Q: What does PBEsol on HSE06 geometries give for the B(Ga)–Sc(Ga) center in α-gallium(III) nitride (charge +1, spin 1/2, about Cs symmetry, nucleus: Ga with 4 N at 1.92 to 1.96 Å, 1.96 Å from the atom with the most spin) (remark: the isotropic part lacks core polarization)?
A: The isotropic ⁶⁹Ga hyperfine coupling a is -76.2 MHz and the axial ⁶⁹Ga hyperfine coupling b (A∥ = a + 2b) is 3.06 MHz.

Task: estimate the PBEsol on HSE06 geometries result for the O(As)–Si(Ga) center in zinc-blende gallium(III) arsenide in No. 216 (charge +1, spin 1/2, about C1 symmetry, nucleus: Ga with 4 As at 2.45 to 2.47 Å, 4.09 Å from the atom with the most spin) (remark: this charge is never the stable one; the isotropic part lacks core polarization).
Answer: isotropic ⁶⁹Ga hyperfine coupling a 101 MHz and axial ⁶⁹Ga hyperfine coupling b (A∥ = a + 2b) 3.99 MHz

Task: estimate the r²SCAN on HSE06 geometries result for O on P's site next to Si on Ga's site in zinc-blende GaP in F-43m (charge -1, spin 1/2, about C1 symmetry, nucleus: Ga with 3 P at 2.42 to 2.57 Å and 1 Ga at 2.81 Å, 2.81 Å from the atom with the most spin) (remark: this charge is never the stable one; the isotropic part lacks core polarization; in a test radical the isotropic part was over 25% off the all-electron value).
Answer: isotropic ⁶⁹Ga hyperfine coupling a 1959 MHz and axial ⁶⁹Ga hyperfine coupling b (A∥ = a + 2b) 19.1 MHz

Q: What does PBEsol on HSE06 geometries give for the Mg(Ga)–Zn(Ga) center in monoclinic gallia (charge 0, spin 1, on the Ga site with 4 O at a mean 1.84 Å and the Ga site with 6 O at a mean 2.00 Å, about C1 symmetry, nucleus: Ga with 4 O at 1.81 to 1.90 Å, 4.81 Å from the atom with the most spin) (remark: the ground state is unsure; the isotropic part lacks core polarization)?
A: The isotropic ⁶⁹Ga hyperfine coupling a is -28.2 MHz and the axial ⁶⁹Ga hyperfine coupling b (A∥ = a + 2b) is -0.56 MHz.

Task: estimate the HSE06 hybrid DFT result for W on In's site next to Zn on Ga's site in InGaZnO4 in P2/m (Ga and Zn ordered in rows, charge 0, spin 1, on the In site with 6 O at a mean 2.19 Å, about Cs symmetry, nucleus: Ga with 5 O at 1.86 to 2.16 Å, 3.6 Å from the atom with the most spin) (remark: sensitive to the k-mesh; rough, as it's sensitive to the k-mesh; the isotropic part lacks core polarization).
Answer: isotropic ⁶⁹Ga hyperfine coupling a 12.2 MHz and axial ⁶⁹Ga hyperfine coupling b (A∥ = a + 2b) 0.64 MHz

Q: What does r²SCAN on HSE06 geometries give for Al on Ti's site next to Ga on Ti's site in rutile TiO2 in P42/mnm (charge -1, spin 1/2, about C1 symmetry, nucleus: Ga with 6 O at 1.94 to 2.06 Å, part of the defect, 2.06 Å from the atom with the most spin) (remark: this charge is never the stable one; the isotropic part lacks core polarization; in a test radical the isotropic part was over 25% off the all-electron value)?
A: The isotropic ⁶⁹Ga hyperfine coupling a is -54.5 MHz and the axial ⁶⁹Ga hyperfine coupling b (A∥ = a + 2b) is -0.99 MHz.

Task: estimate the HSE06 hybrid DFT result for the Ga(Hf)–La(Zr) center in ordered Hf0.5Zr0.5O2 in No. 7 (polar orthorhombic phase, Hf and Zr in alternate (001) planes, charge -1, spin 1/2, about C1 symmetry, nucleus: Ga with 5 O at 1.89 to 2.10 Å, part of the defect, 2.69 Å from the atom with the most spin) (remark: this charge is never the stable one; the isotropic part lacks core polarization).
Answer: isotropic ⁶⁹Ga hyperfine coupling a -29.1 MHz and axial ⁶⁹Ga hyperfine coupling b (A∥ = a + 2b) 0.26 MHz